Calculated properties

| formula | space group | case | functional | remark | result |
|---|---|---|---|---|---|
| double perovskite Sr2YTaO6 | - | O-site F, 4e site at (0.18, 0.02, 0.27), most favorable growth conditions for the defect | r²SCAN with HSE06 band edges | further charges may be stable | formation energy with the Fermi level at midgap -0.77 eV |
| 4H-SiC | P63mc | N on C's site next to interstitial H | HSE06 | - | complex binding energy for (N(C)–H(i))⁺² from N(C)⁺¹ + H(i)⁺¹ (> 0 is attractive) -0.44 eV; complex binding energy for (N(C)–H(i))⁰ from N(C)⁺¹ + H(i)⁻¹ (> 0 is attractive) 0.74 eV |